| Formula | Space group | Theory | Result |
|---|---|---|---|
| Ba2SnF8 | C2/m | DFT (r2SCAN) | electrons per atom (filled shells, F 2p) 5.7; band centre from the valence band top (filled shells, F 2p) -1.85 eV |
| FeRhIrZn | F-43m | DFT (r2SCAN) | permittivity at 633 nm (ε1) 6.6; permittivity at 633 nm (ε2) 37 |
| Br4 Mn1 Rb2 | I4/mmm, no. 139 | r²SCAN+U+rVV10 | largest spin moment within a sphere 4.51 μB |
| Cr1 Hf2 Ir1 | Fm-3m, no. 225 | DFT (r2SCAN) | nearest neighbours (Hf–Cr) 2.80 Å; nearest neighbours (Hf–Ir) 2.80 Å |
| Eu2 H2 O3 | P-3m1, no. 164 | hybrid DFT (HSE06) | calculated least direct gap 1.37 eV |
| Ba1 Cu2 Sb2 Se6 | P-1, no. 2 | r²SCAN+rVV10 | elastic constant (C11) 58.4 GPa; elastic constant (C12) 4.9 GPa; elastic constant (C13) 8.4 GPa; elastic constant (C22) 36.0 GPa; elastic constant (C23) 8.9 GPa; elastic constant (C33) 37.1 GPa |
| Au1 Ni1 Pt2 | P4mm, no. 99 | DFT (r2SCAN) | unscreened plasma energy of free electrons 6.33 eV; least unscreened plasma energy over polarisations 5.64 eV; plasmonic quality −ε1/ε2 at 633 nm 0.83; sunlight absorbed by an opaque piece 27 %; daylight through a 10 nm film 23 %; width of hyperbolic range 0.00 eV |
| Al1 Ni7 | Fm-3m, no. 225 | DFT (r2SCAN) | mean Bader charge (Ni) -0.29 e; mean Bader charge (Al) 2.06 e |